DFT results

Compound, Space group, Case, Functional, Result
Y₂Sb, -, "(001)-oriented film, roughly 8 Å in thickness, outermost Y sites occupied by Sc", PBEsol, electronic DOS in a window of about ±0.2 eV centered on the Fermi energy 1.017 states/eV per atom
Sb₃AsS₆, Pmc2₁, "two-dimensional crystal, thickness 1 layer", HISS, calculated E_g 1.83 eV